Calculated properties

| compound | space group | theory | W-site bond length averaged over the 12 nearest neighbours [angstrom] |
|---|---|---|---|
| Au2Pd6W | C2/m, #12 | PBEsol | 2.753 |
| Al4Cu2WNb | C2, #5 | r2SCAN | 2.743 |
| W4Ir3RhCo2 | C2 | PBEsol | 2.690 |